{"formula": "alpha-Al2O3", "case": "substitutional Si impurity at the O site, dopant-favourable growth limit, (Δμ_Si, Δμ_O) = (0, -5.51) eV with respect to the elements", "xc": "r2SCAN with HSE06 band edges", "remark": "an unsure finite-size correction; not checked against measurements", "formation energy with Fermi level at valence band top (charge +5) [eV]": -10.84, "formation energy with Fermi level at valence band top (charge +4) [eV]": -9.85, "formation energy with Fermi level at valence band top (charge +3) [eV]": -5.48, "formation energy with Fermi level in mid gap [eV]": 6.37}